1. GeSi3 in No. 115, N dopant on a Ge site (NGe), ordered phase of the alloy: r2SCAN with HSE06 band edges (remark: this method missed its lab check) maximum stable charge state, q_max 1 e
2. rutile stannic oxide in No. 136, Mo dopant on a Sn site (MoSn): DD-RSH-CAM (remark: a further charge may be stable) maximum stable charge state, q_max 2 e, q_min (lowest stable charge state) 0.00 e
3. alpha-aluminum oxide, interstitial Li (Li(i)): HSE (remark: a lower state may be missing; this method missed its lab check) maximum stable charge state, q_max 1 e, q_min (lowest stable charge state) 0.00 e
4. cristobalite-like germanium diselenide in No. 122, Sb dopant on a Se site (SbSe): HSE (remark: not checked against measurements) maximum stable charge state, q_max 1 e, q_min (lowest stable charge state) -1 e
5. monoclinic gallium(III) oxide, interstitial Co (Co(i)): DD-RSH-CAM (remark: a lower state may be missing; the carriers may be the host's own; a charge may not be stable; a further charge may be stable; this method missed its lab check) maximum stable charge state, q_max 5 e
6. rutile magnesium fluoride, B dopant on a Mg site (BMg): r2SCAN with HSE06 band edges (remark: a further charge may be stable; this method missed its lab check) maximum stable charge state, q_max 1 e, q_min (lowest stable charge state) -1 e
7. gallium(III) arsenide, Ca dopant on a Ga site (CaGa): DD-RSH-CAM (remark: this method missed its lab check) maximum stable charge state, q_max 1 e
8. In3AlAs4 in P-43m, interstitial C, an ordered alloy: r2SCAN+rVV10 with HSE06 band edges (remark: a charge may not be stable; a lower state may be missing) maximum stable charge state, q_max 2 e